Computed values

amorphous Si3N4 with 4.3 NH2 and 4.3 NH per nm², band of the C-H stretch of CH3 bonded to N (the highest in wavenumber of 3 such; 2 modes per cell) at the reacting site after the step N-H* + Hf(NMe2)4 → N-Hf(NMe2)3* + HNMe2, 1.2 nm² cell / r²SCAN+rVV10 (remark: not checked against measurements; one small patch, and a learned potential made the glass; the product may have lower forms) / integrated IR absorption intensity per cell, polarised along the surface normal 15 km/mol
hydroxylated alpha-Al2O3 (0001) carrying 15.3 × 10¹⁴ bridging OH/cm², band of the bend of OH bonded to two Al (mixed with the bend of OH bonded to two Al and Hf; the 2nd highest in wavenumber of 3 such; 5 modes per cell) at the reacting site before the step O-H* + (O)2HfCl2* → (O)3HfCl* + HCl (earlier: HfCl4 binds at O-H and loses Cl as HCl, then the grafted group loses Cl as HCl to another O-H), slab model with a cell area of 1.4 nm² / r²SCAN+rVV10 (remark: not checked against measurements) / integrated IR absorption intensity per cell, polarised along the surface normal 200 km/mol